Computed values

formula & system & functional & remark & result \\
\hline
Mg-Ti co-doped wurtzite GaN with 12.5% Mg and 12.5% Ti on the cation sites & 0 GPa, one Ga$_{36}$Mg$_{6}$Ti$_{6}$N$_{48}$ quasirandom supercell, spatially uniform +P to −P switching through P6_3/mmc & HSE06 on r2SCAN+rVV10 geometries & not checked against measurements & polarisation switching barrier 300.7 meV per formula unit \\
Hf$_{0.5}$Zr$_{0.5}$O$_{2}$ (Pca2₁) doped with Ce at 6.25% of the cation sublattice & (001) thin film, in-plane biaxial strain -3%, one Hf$_{15}$Zr$_{15}$Ce$_{2}$O$_{64}$ quasirandom supercell, homogeneous ferroelectric switching with the path passing through the tetragonal polymorph & HSE06 on r2SCAN+rVV10 geometries & not checked against measurements & polarisation switching barrier 47.1 meV per formula unit \\
polar orthorhombic (Pca21) Hf0.25Zr0.75O2 with uncompensated vacancies on 3.12% of the O sites & stress-free, one quasi-random Zr24Hf8O62 cell, uniform polarization reversal with oxygen crossing the cation planes, through Pbcm & DFT (PBEsol) & not checked against measurements & polarisation switching barrier 122.9 meV per formula unit; end-point energy difference of the switching path (final minus initial) at fixed dopant arrangement 3.3 meV per formula unit; P$_{s}$ along c (ΔP/2) 64.6 μC/cm² \\
wurtzite GaN doped with 16.7% Gd on the cation sites & (0001)-oriented film at -2% biaxial strain, single Ga$_{40}$Gd$_{8}$N$_{48}$ special quasirandom structure, lowest unconstrained polarization-switching path found for 48 formula units & r2SCAN+rVV10 & not checked against measurements & polarisation switching barrier 96.9 meV per formula unit \\
polar orthorhombic (Pca21) HfO2 & stress-free, uniform polarization reversal through the tetragonal structure & HSE06 on r2SCAN+rVV10 geometries & not checked against measurements & polarisation switching barrier 80.2 meV per formula unit \\
Mg-Ti co-doped wurtzite AlN with 16.7% Mg and 16.7% Ti on the cation sites & 0 GPa, one Al$_{32}$Mg$_{8}$Ti$_{8}$N$_{48}$ quasirandom supercell, spatially uniform +P to −P switching through P6_3/mmc & HSE06 on r2SCAN+rVV10 geometries & not checked against measurements & polarisation switching barrier 94.1 meV per formula unit \\
Mg-Ta co-doped wurtzite AlN with 25% Mg and 12.5% Ta on the cation sites & (0001)-oriented film at +2% epitaxial strain, biaxial, one Al$_{30}$Mg$_{12}$Ta$_{6}$N$_{48}$ special quasirandom structure, uniform switching through the hexagonal layered (h-BN-type) phase & r2SCAN meta-GGA & not checked against measurements & polarisation switching barrier 113.3 meV per formula unit; end-point energy difference of the switching path (final minus initial) at fixed dopant arrangement -0.7 meV per formula unit; P$_{s}$ along c (ΔP/2) 110.9 μC/cm² \\
wurtzite Al$_{0.67}$Sc$_{0.33}$N doped with 8.33% B on the cation sites & (0001)-oriented film at -3% epitaxial strain, biaxial, one Al$_{28}$Sc$_{16}$B$_{4}$N$_{48}$ special quasirandom structure, uniform switching through the hexagonal layered (h-BN-type) phase & DFT (PBEsol) & not checked against measurements & polarisation switching barrier 304.0 meV per formula unit; end-point energy difference of the switching path (final minus initial) at fixed dopant arrangement 13.7 meV per formula unit \\
wurtzite Ga0.75Sc0.25N with La on 4.17% of the cation sites & stress-free, one quasi-random Ga34Sc12La2N48 cell, uniform polarization reversal through the layered hexagonal structure & r2SCAN meta-GGA & not checked against measurements & polarisation switching barrier 276.9 meV per formula unit; end-point energy difference of the switching path (final minus initial) at fixed dopant arrangement 6.9 meV per formula unit; P$_{s}$ along c (ΔP/2) 117.1 μC/cm² \\
Mg-Ta co-doped wurtzite AlN with 16.7% Mg and 8.33% Ta on the cation sites & (0001)-oriented film at +3% epitaxial strain, biaxial, one Al$_{36}$Mg$_{8}$Ta$_{4}$N$_{48}$ special quasirandom structure, uniform switching through the hexagonal layered (h-BN-type) phase & HSE06 on r2SCAN+rVV10 geometries & not checked against measurements & polarisation switching barrier 124.4 meV per formula unit \\
calcium-doped Hf$_{0.5}$Zr$_{0.5}$O$_{2}$ in the polar Pca2_1 phase, Ca on 3.12% of cation sites with compensating V_O on 1.56% of O sites & ε = +1% (biaxial), (111) film, Zr$_{16}$Hf$_{15}$CaO$_{63}$ SQS supercell, uniform P reversal, spacer and polar layers trading places & HSE06 on r2SCAN+rVV10 geometries & not checked against measurements & polarisation switching barrier 48.9 meV per formula unit \\
wurtzite Al$_{0.75}$Sc$_{0.25}$N doped with 2.08% Y on the cation sites & unstressed, one Al$_{35}$Sc$_{12}$YN$_{48}$ SQS, +P to −P along the lowest unconstrained path located, 48 f.u. switched & DFT-LDA & not checked against measurements & polarisation switching barrier 68.9 meV per formula unit \\
polar orthorhombic (Pca21) ZrO2 with Gd on 3.12% of the cation sites and Nb on 3.12% of the cation sites & stress-free, one quasi-random Zr30GdNbO64 cell, uniform polarization reversal with the polar and spacer layers swapping roles & HSE06 on r2SCAN+rVV10 geometries & not checked against measurements; the band's highest image may be no saddle; may be too low, as this method's own top may lie elsewhere; another path to the same state is lower & polarisation switching barrier 42.8 meV per formula unit \\
Zn-Ti co-doped wurtzite GaN with 12.5% Zn and 12.5% Ti on the cation sites & unstressed, one Ga$_{36}$Zn$_{6}$Ti$_{6}$N$_{48}$ SQS, +P to −P along the lowest unconstrained path located, 48 f.u. switched & HSE06 on r2SCAN+rVV10 geometries & not checked against measurements & polarisation switching barrier 88.5 meV per formula unit \\
wurtzite AlN doped with 33.3% Gd on the cation sites & 0 GPa, one Al$_{32}$Gd$_{16}$N$_{48}$ quasirandom supercell, spatially uniform +P to −P switching through P6_3/mmc & r2SCAN meta-GGA & not checked against measurements & polarisation switching barrier 254.2 meV per formula unit; end-point energy difference of the switching path (final minus initial) at fixed dopant arrangement 2.5 meV per formula unit \\
Zn-Ti co-doped wurtzite AlN with 25% Zn and 25% Ti on the cation sites & 0 GPa, one Al$_{24}$Zn$_{12}$Ti$_{12}$N$_{48}$ quasirandom supercell, spatially uniform +P to −P switching through P6_3/mmc & r2SCAN+rVV10 & not checked against measurements & polarisation switching barrier 114.5 meV per formula unit; end-point energy difference of the switching path (final minus initial) at fixed dopant arrangement 6.9 meV per formula unit; P$_{s}$ along c (ΔP/2) 124.8 μC/cm² \\
magnesium-doped HfO$_{2}$ in the polar Pca2_1 phase, Mg on 3.12% of cation sites with compensating V_O on 1.56% of O sites & ε = +3% (biaxial), (001) film, Hf$_{31}$MgO$_{63}$ SQS supercell, uniform P reversal, spacer and polar layers trading places & r2SCAN+rVV10 & not checked against measurements; the path passes a structure below both polar states & polarisation switching barrier 8.5 meV per formula unit \\
Li-In co-doped wurtzite ZnO with 4.17% Li and 4.17% In on the cation sites & unstressed, one Zn$_{44}$Li$_{2}$In$_{2}$O$_{48}$ SQS, +P to −P along the lowest unconstrained path located, 48 f.u. switched & r2SCAN meta-GGA & not checked against measurements & polarisation switching barrier 56.4 meV per formula unit \\
wurtzite ZnO with Ca on 4.17% of the cation sites & stress-free, one quasi-random Zn46Ca2O48 cell, uniform polarization reversal through the layered hexagonal structure & HSE06 on r2SCAN+rVV10 geometries & not checked against measurements & polarisation switching barrier 124.3 meV per formula unit \\
wurtzite AlN doped with 33.3% Gd on the cation sites & (0001)-oriented film at -1% biaxial strain, single Al$_{32}$Gd$_{16}$N$_{48}$ special quasirandom structure, lowest unconstrained polarization-switching path found for 48 formula units & DFT (PBEsol) & not checked against measurements & polarisation switching barrier 23.5 meV per formula unit \\
polar orthorhombic Hf$_{0.5}$Zr$_{0.5}$O$_{2}$ (space group Pca2_1) with 12.5% of the cations replaced by Y and 12.5% by Nb & unstressed, one Hf$_{12}$Zr$_{12}$Y$_{4}$Nb$_{4}$O$_{64}$ SQS, +P to −P along the lowest unconstrained path located, 32 f.u. switched & r2SCAN meta-GGA & not checked against measurements & polarisation switching barrier 16.9 meV per formula unit \\
magnesium-doped ZrO$_{2}$ in the polar Pca2_1 phase, Mg on 3.12% of cation sites with compensating V_O on 1.56% of O sites & (001)-oriented film at -2% biaxial strain, single Zr$_{31}$MgO$_{63}$ special quasirandom structure, lowest unconstrained polarization-switching path found for 32 formula units & HSE06 on r2SCAN+rVV10 geometries & not checked against measurements; the path passes a structure below both polar states & polarisation switching barrier 30.3 meV per formula unit \\
polar o-ZrO$_{2}$ with 6.25% of the cations replaced by Y, placed by filling adjacent cation planes normal to its b axis in turn, and 1.56% of the O sites vacant for compensation & stress-free Zr$_{30}$Y$_{2}$O$_{63}$ supercell, uniform polarization switching through the Pbcm phase, oxygen passing through the cation planes & r2SCAN meta-GGA & not checked against measurements & polarisation switching barrier 144.7 meV per formula unit; end-point energy difference of the switching path (final minus initial) at fixed dopant arrangement -0.1 meV per formula unit; P$_{s}$ along c (ΔP/2) 67.9 μC/cm² \\
Y–Sc co-doped polar o-phase HfO$_{2}$ (Pca2_1) with Y on 3.12% and Sc on 3.12% of cation sites, compensated by vacancies on 1.56% of O sites & fully relaxed, one Hf$_{30}$YScO$_{63}$ SQS, uniform shift-across (SA) switching path through Pbcm, O passing through the cation planes & HSE06 on r2SCAN+rVV10 geometries & not checked against measurements & polarisation switching barrier 194.1 meV per formula unit \\
gadolinium-doped Hf$_{0.5}$Zr$_{0.5}$O$_{2}$ in the polar Pca2_1 phase, Gd on 6.25% of cation sites with compensating V_O on 1.56% of O sites & (111)-oriented film at -1% biaxial strain, single Hf$_{15}$Zr$_{15}$Gd$_{2}$O$_{63}$ special quasirandom structure, lowest unconstrained polarization-switching path found for 32 formula units & r2SCAN+rVV10 & not checked against measurements & polarisation switching barrier 42.6 meV per formula unit \\
polar orthorhombic (Pca21) ZrO2 with Sr on 3.12% of the cation sites and compensating vacancies on 1.56% of the O sites & (001) film at +3% biaxial strain, one quasi-random Zr31SrO63 cell, uniform polarization reversal with oxygen crossing the cation planes, through Pbcm & DFT (PBEsol) & not checked against measurements & polarisation switching barrier 143.2 meV per formula unit; end-point energy difference of the switching path (final minus initial) at fixed dopant arrangement 0.0 meV per formula unit; P$_{s}$ along c (ΔP/2) 71.1 μC/cm² \\
ZrO$_{2}$ (Pca2₁) doped with Ti at 6.25% of the cation sublattice & (111)-oriented film at -1% biaxial strain, single Zr$_{30}$Ti$_{2}$O$_{64}$ special quasirandom structure, lowest unconstrained polarization-switching path found for 32 formula units & HSE06 on r2SCAN+rVV10 geometries & not checked against measurements & polarisation switching barrier 20.9 meV per formula unit \\
wurtzite AlN doped with 16.7% In on the cation sites & (0001)-oriented film at +2% biaxial strain, single Al$_{40}$In$_{8}$N$_{48}$ special quasirandom structure, lowest unconstrained polarization-switching path found for 48 formula units & r2SCAN meta-GGA & not checked against measurements & polarisation switching barrier 81.5 meV per formula unit \\
w-Ga$_{0.75}$Sc$_{0.25}$N with mutually compensating cation and nitrogen vacancies (4.17% and 4.17% of the respective sublattices) & unstressed, one Ga$_{34}$Sc$_{12}$N$_{46}$ SQS, +P to −P along the lowest unconstrained path located, 48 f.u. switched & DFT-LDA & not checked against measurements & polarisation switching barrier 95.1 meV per formula unit \\
wurtzite GaN & (0001) film at +2% biaxial strain, lowest unconstrained path found for polarization reversal in 48 formula units & r2SCAN meta-GGA & not checked against measurements & polarisation switching barrier 109.5 meV per formula unit \\
wurtzite Al$_{0.75}$Sc$_{0.25}$N doped with 4.17% Y on the cation sites & 0 GPa, one Al$_{34}$Sc$_{12}$Y$_{2}$N$_{48}$ quasirandom supercell, spatially uniform +P to −P switching through P6_3/mmc & DFT (PBEsol) & not checked against measurements & polarisation switching barrier 93.6 meV per formula unit; end-point energy difference of the switching path (final minus initial) at fixed dopant arrangement 6.5 meV per formula unit \\
polar orthorhombic (Pca21) Hf$_{0.5}$Zr$_{0.5}$O$_{2}$ with V on 6.25% of the cation sites and N on 3.12% of the anion sites & fully relaxed, one Hf$_{15}$Zr$_{15}$V$_{2}$O$_{62}$N$_{2}$ SQS, uniform shift-across (SA) switching path through Pbcm, O passing through the cation planes & r2SCAN+rVV10 & not checked against measurements & polarisation switching barrier 135.4 meV per formula unit; end-point energy difference of the switching path (final minus initial) at fixed dopant arrangement 1.3 meV per formula unit; P$_{s}$ along c (ΔP/2) 71.7 μC/cm² \\